compound  space group  system  functional  remark  result  observed
KNaAg₂C₄N₄  P2/m  at 8 GPa  AM05  -  calculated band gap 1.92 eV  -
Cu₂ZnSnS₄  P4̄2c  -  GGA-PBEsol  -  energy relative to the I-4 structure 1.32 meV/atom  -
KMgAuSe₂  P2/c  -  PET-OMat-S+D3(BJ) (machine-learned potential)  -  shear modulus (Hill average) 9.11 GPa; Young's modulus (Hill average) 24.46 GPa; Poisson's ratio (Hill average) 0.343; longitudinal speed of sound in a polycrystal 2.692 km/s; transverse speed of sound in a polycrystal 1.316 km/s; elastic Debye temperature 147.8 K  -
Sr3PbTe4  Pmmm  -  GGA-PBEsol  doubtful  hole mass (harmonic mean over directions) 0.200 m_e  -
half-Heusler HfPtGe  F-43m  +2.4% biaxial strain in the (111) plane  HSE  -  calculated smallest direct gap 1.530 eV  -
AlVO₄  Cmcm  -  MN15-L  -  calculated band gap 4.01 eV  -
GdYIr₃Ga  R3m  at 4 GPa  GGA-PBEsol  -  change in volume -2.123 %  -
w-BN  P6₃mc  -0.5% biaxial strain in the (11-20) plane  r2SCAN+D3(BJ)  -  calculated band gap 5.68 eV  unstrained BN (phase not stated): band gap 6.4 eV (300 K, indirect)
SC16 GaAs  -  +2.25% biaxial strain in the (111) plane  CHGNet 0.3.0+D3(BJ) (machine-learned potential)  -  energy relative to the unstrained cell 4.041 meV/atom; mean in-plane stress, positive in tension 1.148 GPa  -
ZnPbO₃  R32  -  GGA-PBEsol  -  formation energy -1.08 eV/atom  -
SrMgZn₂Ge₂  P3̄m1  -  HSE  -  lowest optical phonon at the zone centre (negative if imaginary) 49.37 cm⁻¹  -
K₂In₂Si₃GeO₁₂  P1  -  r²SCAN  -  formation energy -2.45 eV/atom  -